Simulation summary

Formula; Symmetry; System; Method; Density of states within about 0.4 eV of the Fermi level [states/eV per atom]
V2PdCu; P4/mmm; Ag on the Cu site, 1 in every 8 substituted; r²SCAN+SOC; 0.958
AlBNSb; P3m1; -; DFT (LDA); 0.118